Within transition-state theory on r²SCAN+rVV10, the etch step (*O)SiF3 + Cl2(g) → *OCl + SiClF3(g) (Cl2 breaking the last Si-O back bond; once the site has reacted with 1 HF) on amorphous SiO2 surface with a coverage of 4.1 OH/nm² (at the Si that starts bonded to F at 1.56, F at 1.57, F at 1.58 and O at 1.59 Å, whose 1.59 Å bond breaks, 1.45 nm² cell) (remark: this method missed its lab check on barriers; a lower path may exist; one patch of a glass that a learned potential made; one site of one small amorphous model; the surface is metastable, as it has a lower form) is found to have a decadic logarithm of the barrier-crossing frequency per vacant site in s⁻¹ from the gas at 1 Torr and 25 °C of -48.6, a decadic logarithm of the barrier-crossing frequency per vacant site in s⁻¹ from the gas at 1 Torr and 250 °C of -27.0, a decadic logarithm of the barrier-crossing frequency per vacant site in s⁻¹ from the gas at 1 Torr and 600 °C of -15.3, a log10(k/s⁻¹) for barrier crossing from the adsorbed state at 25 °C of -45.1, a log10(k/s⁻¹) for barrier crossing from the adsorbed state at 250 °C of -20.7 and a log10(k/s⁻¹) for barrier crossing from the adsorbed state at 600 °C of -7.8.